First-principles data

Calculations on tetragonal (P4mm) BaTiO₃(001) sandwiched between short-circuited Pt(001) electrodes (17 cation planes thick, ending in BaO, fcc Pt strained to fit the film, abrupt single-domain model, with La in place of all the outermost cations at its top interface, polarized away from the top interface, at the interface that the polarization points toward) with r2SCAN+rVV10 (remark: not checked against measurements) yield an areal density of contacts from the film's Ba to the electrode's Pt of 31.8 per nm², a shortest length of contacts from the film's Ba to the electrode's Pt of 3.18 Å and a mean length of contacts from the film's Ba to the electrode's Pt of 3.98 Å.